| compound | space group | theory | remark | energy of mixing from Sr3Zr2Nb2O12 and Ba3Zr2Nb2O12 in the R-3m structure [meV/atom] |
|---|---|---|---|---|
| BaSr2Zr2Nb2O12 | R3m | DFT (PBE) | doubtful: it includes the strain energy of another functional's geometry | -1.343 |